Calculated properties

When the hafnium-sulfur pair (HfAl–SN) in w-AlN (charge +1, spin 1/2, about Cs symmetry, nucleus: N with 3 Al at 1.86 to 1.88 Å and 1 Hf at 2.11 Å, 2.11 Å from the atom with the most spin) is calculated with r2SCAN on HSE06 geometries, the quadrupole coupling eQVzz/h of ¹⁴N is -0.66 MHz and the net spin on the atom (in its Voronoi cell) is 0.054 electrons.